Computed values

| crystal | space group | system | method | remark | result |
|---|---|---|---|---|---|
| alpha-quartz SiO2 | - | vanadium at the silicon position | r2SCAN with HSE06 band edges | this method missed its lab check | highest stable charge q 1 e; lower limit of the stable charge states -1 e |
| BN | F-43m | interstitial copper atom | r2SCAN with HSE06 band edges | a lower state may be missing | highest stable charge q 2 e; lower limit of the stable charge states -1 e |
| wurtzite InN | P63mc | interstitial hydrogen atom | HSE | this method missed its lab check | highest stable charge q 1 e; lower limit of the stable charge states 0.00 e |
| rutile TiO2 | P42/mnm | tin at the titanium position | DD-RSH-CAM | a charge may not be stable | highest stable charge q 2 e |
| zincblende AlAs | - | iridium at the aluminum position | DD-RSH-CAM | a charge may not be stable | highest stable charge q 2 e; lower limit of the stable charge states -2 e |
| C substitutional at the S site of freestanding single-layer 1T-HfS2 | - | - | dielectric-dependent range-separated hybrid r2SCAN | - | highest accessible stable charge state q 2 e; lower limit of the stable charge-state range -2 e |
| ferroelectric orthorhombic ZrO2 | - | silicon at the zirconium position | r2SCAN with HSE06 band edges | a further charge may be stable | highest stable charge q 0.00 e; lower limit of the stable charge states -2 e |
| In4AsP3 | P-43m | interstitial Zn, an ordered alloy | HSE | a lower state may be missing; a further charge may be stable; this method missed its lab check | highest stable charge q 2 e; lower limit of the stable charge states 0.00 e |
| tetragonal HfO2 | - | scandium at the hafnium position | r2SCAN with HSE06 band edges | this method missed its lab check | highest stable charge q 1 e; lower limit of the stable charge states -1 e |
| 4H-SiC | - | boron at the silicon position, Wyckoff 2b site, 4-fold coordinated by C, mean neighbour distance 1.89 Å | HSE | not checked against measurements | highest stable charge q 0.00 e; lower limit of the stable charge states -1 e |
| tetragonal BaTiO3 | - | aluminum at the titanium position | DD-RSH-CAM | the perfect host is probably unstable at 0 K; this method missed its lab check | highest stable charge q 1 e; lower limit of the stable charge states -1 e |
| alpha-GaN | - | interstitial oxygen atom | HSE | a lower state may be missing; this method missed its lab check | highest stable charge q 1 e; lower limit of the stable charge states -2 e |
| HfSiO4 | I41/amd | aluminum at the silicon position | HSE | a further charge may be stable; not checked against measurements | highest stable charge q 0.00 e; lower limit of the stable charge states -1 e |
| CuAu-ordered GaAlAs2 | P-4m2 | lithium at the aluminum position, chemically ordered alloy | DD-RSH-CAM | a further charge may be stable | highest stable charge q 0.00 e; lower limit of the stable charge states -2 e |
| c-In2O3 | - | interstitial carbon atom | r2SCAN with HSE06 band edges | a further charge may be stable; a lower state may be missing | highest stable charge q 4 e; lower limit of the stable charge states 0.00 e |
| Ta3N5 | Cmcm | interstitial O | DD-RSH-CAM | a further charge may be stable; a lower state may be missing; this method missed its lab check | highest stable charge q 0.00 e; lower limit of the stable charge states -2 e |
| ZnTe | F-43m | nitrogen at the tellurium position | HSE | not checked against measurements | highest stable charge q 0.00 e; lower limit of the stable charge states -1 e |
| WO3 | P21/c | phosphorus at the tungsten position | r2SCAN with HSE06 band edges | a further charge may be stable; this method missed its lab check | highest stable charge q 3 e; lower limit of the stable charge states -1 e |
| β-Si3N4 | P63/m | oxygen at the nitrogen position, Wyckoff position 2c, coordinated by 3 Si at an average distance of 1.73 Å | HSE | this method missed its lab check | highest stable charge q 1 e; lower limit of the stable charge states -1 e |
| GaAl7N8 | Cm | tantalum at the gallium position, chemically ordered alloy | DD-RSH-CAM | - | highest stable charge q 2 e; lower limit of the stable charge states -1 e |
| alpha-AlF3 | R-3c | Y on Al's site | r2SCAN with HSE06 band edges | - | highest stable charge q 1 e; lower limit of the stable charge states 0.00 e |
| sapphire (Al2O3) | - | barium at the aluminum position | HSE | a lower state may be missing; a further charge may be stable; not checked against measurements | highest stable charge q 2 e; lower limit of the stable charge states -1 e |
| w-AlN | - | cerium at the aluminum position | HSE | not checked against measurements | highest stable charge q 1 e; lower limit of the stable charge states 0.00 e |
| rhombohedral MoS2 | - | interstitial arsenic atom | DD-RSH-CAM | a lower state may be missing; a charge may not be stable; a further charge may be stable; this method missed its lab check | highest stable charge q 3 e |